Calculated properties

Calculations on Al on Ti's site next to a vacancy of O in rutile TiO2 (P42/mnm) (charge +2, spin 1/2, about C1 symmetry, nucleus: Ti with 6 O at 1.87 to 2.18 Å, 2.18 Å from the atom with the most spin) with r2SCAN on HSE06 geometries (remark: in a test radical the isotropic part was over 25% off the all-electron value) yield an isotropic ⁴⁷Ti hyperfine coupling a of 3.81 MHz and an axial ⁴⁷Ti hyperfine coupling b (A∥ = a + 2b) of -0.19 MHz.